{"formula": "film of calcium tungstate (001) on silicon (100)", "xc": "r²SCAN+rVV10 with HSE06 band edges", "valence offset (film less substrate) [eV]": -5.06, "conduction offset (film less substrate) [eV]": -0.594}
{"formula": "film of cubic carbon (100) on BiGaO3 (100)", "xc": "r²SCAN+rVV10 with HSE06 band edges", "valence offset (film less substrate) [eV]": 1.57, "conduction offset (film less substrate) [eV]": 3.93}
{"formula": "film of boron arsenide (110) on sodium fluoride (100)", "xc": "r²SCAN+rVV10 with HSE06 band edges", "valence offset (film less substrate) [eV]": 3.48, "conduction offset (film less substrate) [eV]": -3.60}
{"formula": "film of rhombohedral germanium telluride (11-20) on copper gallium sulfide (110), lattice match 2", "xc": "r²SCAN+rVV10 with HSE06 band edges", "valence offset (film less substrate) [eV]": 0.803, "conduction offset (film less substrate) [eV]": -0.675}
{"formula": "film of lithium niobite (0001) on trigonal silicon nitride (10-10)", "xc": "r²SCAN+rVV10 with HSE06 band edges", "valence offset (film less substrate) [eV]": 2.86, "conduction offset (film less substrate) [eV]": -0.924}
{"formula": "film of calcium tungstate (001) on calcium telluride (100)", "xc": "r²SCAN+rVV10 with HSE06 band edges", "valence offset (film less substrate) [eV]": -4.16, "conduction offset (film less substrate) [eV]": -0.606}
{"formula": "film of magnesium tetraboride (001) on Sr2ZnN2 (110)", "xc": "r²SCAN+rVV10 with HSE06 band edges", "valence offset (film less substrate) [eV]": 1.66, "conduction offset (film less substrate) [eV]": 0.714}
{"formula": "film of cesium oxide (0001) on magnesium oxide (100)", "xc": "r²SCAN+rVV10 with HSE06 band edges", "valence offset (film less substrate) [eV]": 3.85, "conduction offset (film less substrate) [eV]": -0.573}
{"formula": "film of tricalcium tungstate (010) on ruthenium diantimonide (110)", "xc": "r²SCAN+rVV10 with HSE06 band edges", "valence offset (film less substrate) [eV]": -2.98, "conduction offset (film less substrate) [eV]": 1.12}
{"formula": "F-43m ZnS(110) on Pnnm RuAs2(010), fit 3", "xc": "r²SCAN+rVV10 with HSE06 band edges", "valence offset (film less substrate) [eV]": -1.01, "conduction offset (film less substrate) [eV]": 1.39}
{"formula": "film of aluminum fluoride (01-12) on lead selenide (100)", "xc": "r²SCAN+rVV10 with HSE06 band edges", "valence offset (film less substrate) [eV]": -9.18, "conduction offset (film less substrate) [eV]": 1.26}
{"formula": "R-3 Y6WO12(01-12) on Pmn21 Ag3PS4(110)", "xc": "r²SCAN+rVV10 with HSE06 band edges", "valence offset (film less substrate) [eV]": -2.15, "conduction offset (film less substrate) [eV]": -0.0292}
{"formula": "film of SnF3 (100) on copper tantalum telluride (100)", "xc": "r²SCAN+rVV10 with HSE06 band edges", "valence offset (film less substrate) [eV]": -3.12, "conduction offset (film less substrate) [eV]": -0.786}
{"formula": "I4/mmm Ba3In2O6(001) on R-3m Sb2Te2Se(0001)", "xc": "r²SCAN+rVV10 with HSE06 band edges", "valence offset (film less substrate) [eV]": -1.06, "conduction offset (film less substrate) [eV]": 0.854}
{"formula": "Imma Zn2SnO4(100) [spinel (110)] on P-3m1 BaMg2P2(10-11)", "xc": "r²SCAN+rVV10 with HSE06 band edges", "valence offset (film less substrate) [eV]": -2.29, "conduction offset (film less substrate) [eV]": -1.23}
{"formula": "film of cesium auride (110) on SrBi2O4 (100)", "xc": "r²SCAN+rVV10 with HSE06 band edges", "valence offset (film less substrate) [eV]": 1.89, "conduction offset (film less substrate) [eV]": -0.572}
{"formula": "film of yttrium oxyfluoride (0001) on Ca4Sb2O (001)", "xc": "r²SCAN+rVV10 with HSE06 band edges", "valence offset (film less substrate) [eV]": -4.21, "conduction offset (film less substrate) [eV]": 1.09}
{"formula": "film of indium monoselenide (0001) (P6_3/mmc) on tantalum(V) nitride (001)", "xc": "r²SCAN+rVV10 with HSE06 band edges", "valence offset (film less substrate) [eV]": -0.674, "conduction offset (film less substrate) [eV]": -1.79}
{"formula": "Pnma SrCaSn(001) on P63/mmc WSe2(0001)", "xc": "r²SCAN+rVV10 with HSE06 band edges", "valence offset (film less substrate) [eV]": 1.04, "conduction offset (film less substrate) [eV]": 0.239}
{"formula": "film of yttrium chromite (001) on silicon (110)", "xc": "r²SCAN+rVV10 with HSE06 band edges", "valence offset (film less substrate) [eV]": -2.36, "conduction offset (film less substrate) [eV]": 0.959}
{"formula": "film of calcium pyrotantalate (110) on barium magnesium niobate (11-20)", "xc": "r²SCAN+rVV10 with HSE06 band edges", "valence offset (film less substrate) [eV]": 1.31, "conduction offset (film less substrate) [eV]": 0.761}
{"formula": "film of lanthanum oxytelluride (101) on gallium arsenide (110)", "xc": "r²SCAN+rVV10 with HSE06 band edges", "valence offset (film less substrate) [eV]": 1.18, "conduction offset (film less substrate) [eV]": 2.49}
{"formula": "P-4m2 AlInP2(100) [zincblende (110)] on R-3m Ba3Nb2O8(01-15)", "xc": "r²SCAN+rVV10 with HSE06 band edges", "valence offset (film less substrate) [eV]": 2.94, "conduction offset (film less substrate) [eV]": -1.06}
{"formula": "Fm-3m BaF2(110) on Fm-3m PbS(100), fit 2", "xc": "r²SCAN+rVV10 with HSE06 band edges", "valence offset (film less substrate) [eV]": -5.09, "conduction offset (film less substrate) [eV]": 3.30}